Simulation summary

When the first intermediate in the aqueous cleavage of the B-O bond of B(OH)2-OPO(OH)2 (a cluster model of borophosphosilicate glass) by OH⁻ (3 further explicit waters, etchant at 1 mol/L, associative path; at this point: adduct) is calculated with ωB97M-V/SMD//B3LYP-D4, the Wiberg index of the scissile B–O bond to the leaving group is 0.76, the IAO charge on the central B atom is 0.91 e and the leaving O atom charge (IAO) is -0.89 e.
When the second transition state in the aqueous cleavage of the B-O bond of B(OH)2-OSi(OH)3 (a cluster model of borosilicate glass) by H2SO4 (3 further explicit waters, etchant at 1 mol/L, its parts already together, associative path; at this point: 2 H transfers) is calculated with ωB97M-V/SMD//B3LYP-D4, the Wiberg index of the scissile B–O bond to the leaving group is 0.62, the IAO charge on the central B atom is 0.88 e and the leaving O atom charge (IAO) is -0.80 e.